Calculated properties

compound, symmetry, system, theory, remark, result
Si-Si bond-breaking attack of OH⁻(aq) on the Si(SiH₃)₂(OH)-SiH₃ cluster model of silicon, -, "6 additional explicit H₂O, etchant at 1 mol L⁻¹, associative reaction path", PBE0-D3(BJ)/SMD//B3LYP-D4, this method missed its lab check, Gibbs energy of the product complex relative to the separated reactants (25 °C) -74.0 kJ/mol
non-crystalline TiSi₂O₆, -, "reaction Si-O + H2O → Si-OH + H-O of one molecule with one Si-O bond, one reaction site chosen for a low transition state: 1.66 Å bond, attacked Si 4-fold coordinated by O, leaving O linked to 1 Si and 1 Ti at 142° from the bond", PBE0-D3(BJ) on r2SCAN+rVV10 geometries, a learned potential made the glass, "calculated gap of the cell at Γ (before the molecule comes) 5.79 eV; calculated gap of the cell at Γ (with the molecule beside it, before it reacts) 5.77 eV; calculated gap of the cell at Γ (at the transition state) 5.63 eV; calculated gap of the cell at Γ (in the product) 5.84 eV"
H transfer to the surface (CH₃C(CH₃)CH₃* → CH₃C(CH₂)CH₃* + H*) on the Si-terminated (112) slab of tetragonal WSi₂ with a preadsorbed N layer of 7.2 atoms nm⁻², -, slab cell with a surface area of 1.24 nm², harmonic transition-state theory on r2SCAN+rVV10//rev-vdW-DF2, the same calculation in rev-vdW-DF2 missed its lab check on clean surfaces' barriers; the surface itself rearranges, "log10 of the forward rate constant in s⁻¹ (200 °C) -5.6; log10 of the forward rate constant in s⁻¹ (300 °C) -2.3; log10 of the forward rate constant in s⁻¹ (400 °C) 0.0; log10 of the backward rate constant in s⁻¹ (300 °C, per site at unit coverages) 0.9"
Si vacancy with added 2 H near the interface of nitrided SiO2 on 4H-SiC(11-20), -, site 2.2 Å into 4H-SiC from slab interface 1, HSE06, one site in one model; not checked against measurements, binding energy (positive if bound) relative to 2 free H atoms (charge -2 before and after) 8.63 eV
hydroxylated w-ZnO(0001) with a bridging OH coverage of 5.6 nm⁻², -, "Zn atom (in C2H5Zn; bonded to C, and to 2 O of the surface) of reacted ZnEt2 (split into C2H5Zn (on O) and C2H5 (on Zn)), adsorbed at a surface density of 0.92 × 10¹⁴ per cm²", r2SCAN+rVV10, the slab has an unscreened polarization field; other products may be lower, bond length Zn-C 1.95 Å; shortest bond length Zn-O (to the surface) 1.89 Å; longest bond length Zn-O (to the surface) 1.99 Å; height above the adsorbate-free surface's top heavy atom 1.8 Å
interstitial O near the interface of amorphous ZrO2 on amorphous Al2O3, -, "5.3 Å into the amorphous ZrO2 from interface 1, bonded to 3 Zr at charge +2, bonded to 3 Zr at charge -2", HISS, one site in one model; the defect moves or rebonds away from this site; not converged with the cell's size; its depth differs with its charge; the same calculation in HSE06 missed its lab check, transition level above valence band of amorphous ZrO2 (+2/0) 1.07 eV
gaseous RuO2(OH), -, name: hydroxodioxoruthenium, binary-encounter-Bethe (BEB) theory on G0W0 levels//ωB97X-D3(BJ), not checked against measurements, total electron-impact ionization cross section at 100 eV 9.94 Å²; total electron-impact ionization cross section at 200 eV 8.57 Å²; total electron-impact ionization cross section at 500 eV 5.40 Å²; total electron-impact ionization cross section at 1000 eV 3.37 Å²
baddeleyite-type HfO₂, -, "Zr_Hf-Sr_Hf, charge -1, spin 1/2, about C1 symmetry, nucleus: Zr with 7 O at 1.94 to 2.29 Å, part of the defect, 3.84 Å from the atom with the most spin", PBEsol on HSE06 geometries, -, quadrupole coupling eQVzz/h of ⁹¹Zr 36.6 MHz; net spin on the atom (in its Voronoi cell) 0.000 electrons
"β-Si3N4(0001) with 6.0 NH2 and 6.0 NH per nm², after adding 5.3 HCl per nm²", -, "one impact of a neutral 25 eV Ar atom, incident along the normal, on a line that passes 1.56 Å from Cl 2.5 Å above the top and 0.60 Å from H 0.7 Å above the top, slab at 0 K, depths below the host's highest atom, negative above it", r2SCAN molecular dynamics, "one trajectory, not a mean", distance from the projectile to its nearest atom (at 426.2 fs) 3.92 Å
non-crystalline GeSe, -, "reaction Ge-Ge + CH3OH → Ge-OCH3 + H-Ge of one molecule with one Ge-Ge bond, selected typical bond: 2.47 Å, target Ge coordination: 2 Se and 2 Ge, leaving Ge coordination: 2 Se and 2 Ge, angles to the bond at the leaving atom: 91°, 102°, 151°", r2SCAN+rVV10, a learned potential made the glass, zero-point correction to the energy of the molecule beside the bond before it reacts (relative to the free gas and the empty glass) 0.04 eV; zero-point correction to the transition-state energy (relative to the free gas and the empty glass) -0.11 eV
non-crystalline GeO₂, -, "reaction Ge-O + NH3 → Ge-NH2 + H-O of one molecule with one Ge-O bond, transition structure for scission of a representative 1.77 Å bond in a 113° Ge–O–Ge bridge, target Ge bound to 4 O, departing O to 2 Ge", r2SCAN+rVV10, a learned potential made the glass; other bonds change too; the attacked bond doesn't fully break, imaginary wavenumber with the rest of the glass held still 146 cm-1; distance from the attacked Ge to the leaving O 1.86 Å; distance from the attacked Ge to the molecule's N 2.79 Å; distance from the molecule's N to the transferred H 1.82 Å; distance from the leaving O to the transferred H 1.03 Å
reaction NiCp(NO)* → Ni(cyclo[CCHCHCHCH])(NO)* + H* on Al-terminated NiAl(100), -, -, harmonic transition-state theory on optB88-vdW//rev-vdW-DF2, "the same calculation in rev-vdW-DF2 missed its lab check on barriers; an adsorbate's ring lies on the surface, and has nearly left its metal; it probably has a faster way to split", "log10 of the forward rate constant in s⁻¹ (200 °C) 2.2; log10 of the forward rate constant in s⁻¹ (300 °C) 4.2; log10 of the forward rate constant in s⁻¹ (400 °C) 5.6; log10 of the backward rate constant in s⁻¹ (300 °C, per site at unit coverages) 0.1"
cubic Y2O3, Ia-3, "vanadium (V, which isn't a vacancy) on Y's site, on the Y site with 6 O neighbours at a mean 2.28 Å, net spin 1 μB at charge +1 and 2 μB at charge 0", HISS, "a real capture probably passes through an excited state; the carrier changes its orbital on the way; the host also self-traps holes; from an extrapolated curve; such barriers missed their lab check, and real ones can be far lower", classical capture barrier from the configuration-coordinate curves (hole capture at charge 0) 0.37 eV
ZrSi₂, #63, "unsupported Ø 0.93 nm nanowire with [001] axial orientation, made, Zr₅Si₁₀ per period, 15 atoms in total", r2SCAN, "partly reconstructed from the ideal cut; magnetic here, unlike the bulk, perhaps spuriously", density of states at the Fermi level 0.158 states/(eV atom)
reaction Mo(CH2CHCH2)Cp(CO)2* → Mo(CH2CHCH2)Cp(CO)* + CO* on Mo(321) precovered with 1.8 (Cp) per nm², -, slab cell with a surface area of 1.67 nm², rev-vdW-DF2, "this method missed its lab check on clean surfaces' barriers; an adsorbate's ring lies on the surface, and has nearly left its metal; it may split as it lands", activation barrier from the adsorbed reactant 0.48 eV
gaseous ZrH(iPr)3, -, name: hydridotriisopropylzirconium, binary-encounter-Bethe (BEB) theory on G0W0 levels//ωB97X-D3(BJ), not checked against measurements, "electron-impact ionization rate coefficient (Maxwellian electrons, kT = 2 eV) 1.6e-15 m³/s; electron-impact ionization rate coefficient (Maxwellian electrons, kT = 3 eV) 1e-14 m³/s; electron-impact ionization rate coefficient (Maxwellian electrons, kT = 5 eV) 5.7e-14 m³/s; electron-impact ionization rate coefficient (Maxwellian electrons, kT = 10 eV) 2.6e-13 m³/s"
"In-Ga-Zn oxide (amorphous, 5:1:6 metal atomic ratio)", -, "O atom (bonded to 3 In and 1 Zn; 3.25 Å from the defect) at an O vacancy holding two H (charge +2; as one H on metal and a hydroxyl; the missing O was bonded to 1 In and 2 Zn; nearest metals Zn at 1.9 Å, Zn at 2.0 Å, In at 2.2 Å, Zn at 2.7 Å and Zn at 3.1 Å)", r2SCAN, such values missed their lab check; a learned potential made the glass, quadrupole coupling C_Q of ¹⁷O 3.08 MHz; field-gradient asymmetry η 0.36
GaP, -, "point defect Pt_Ga, energetically preferred configuration in each charge state", r2SCAN, the spin is unsure; not checked against measurements, relaxation volume (charge 0) -1.3 Å³; slope of the formation energy with tensile biaxial strain in the (001) plane (charge 0) 8 meV/%; slope of the formation energy with tensile strain under uniaxial stress along [110] (charge 0) 4 meV/%
reaction WOF4(g) + SiH(CH3)3(g) → W(s) + SiF4(g) + CO(g) + H2(g) + 2 CH4(g), -, -, ωB97M(2) with measured sublimation enthalpies, the same calculation in ωB97M-V missed its lab check, reaction enthalpy at 298 K -1.79 eV
fluorinated monoclinic ZrO₂(-111) surface at a F coverage of 18.0 nm⁻², -, "reaction Zr(tfac)4* → Zr vacancy + Zr(tfac)4(g) (tfac = trifluoroacetylacetonate) at a top Zr atom (originally bonded to 6 F; already out on the surface, 6.4 Å from its lattice site), with surface reconstruction, 1.33 nm² surface cell", ωB97M-V//r2SCAN+rVV10, "not checked against measurements; a state may be metastable; crowded by its periodic images; includes a rearrangement of the surface; the surface has many rebuilt forms, and lower ones may exist; the surface is metastable, as it has a lower form", desorption energy of the etch product 3.47 eV
bare ZnS(110) (zinc-blende phase), -, "etch step *ZnF + HF(g) → *ZnF-F + H (on 1 S) (HF splitting its H-F bond; once the site has reacted with 1 HF), 1.22 nm² slab cell", r2SCAN+rVV10, -, zero-point correction to the adsorption energy before reaction 0.05 eV; zero-point correction to the reaction energy (from the separated reactants to the product) 0.01 eV
aqueous-phase F⁻ attack that cleaves the Si–N bond of the SiN_x model cluster Si(OH)₃-NHSiH₃, -, "4 added explicit waters, c(etchant) = 1 mol/L, associative path instead of the lowest path located", LC-ωPBE-D3(BJ)/SMD//B3LYP-D4, this method missed its lab check; ωB97M-V's Si-N barriers are far below those from measured etch rates, Gibbs energy barrier at 25 °C (largest rise from the reactants or any minimum reached first) 62.5 kJ/mol
amorphous SiO₂ on an amorphous InGaZnO₄ substrate, -, Ga atom (bonded to 5 O at 1.87 to 2.07 Å; bonded to the added O; 2.9 Å into the amorphous InGaZnO4 from the interface) at interstitial O (charge -2; 4.4 Å into the amorphous InGaZnO4 from the interface) in a stack, r2SCAN ΔSCF on HSE06 geometries, atoms' shifts narrowly missed their lab check; one small model of the interface; atoms move off their sites, core-level Ga 2p binding-energy shift (relative to the same atom without the defect) -0.90 eV
reaction Rh(MeCp)(chd)* → Rh(chd)* + (MeCp)* on Rh(211), -, "chd: 1,3-cyclohexadiene", optB88-vdW//rev-vdW-DF2, "the same calculation in rev-vdW-DF2 missed its lab check; an adsorbate's ring lies on the surface, and has nearly left its metal; no saddle, as the path falls straight to the products", energy of the proposed path's top above the adsorbed reactant 0.12 eV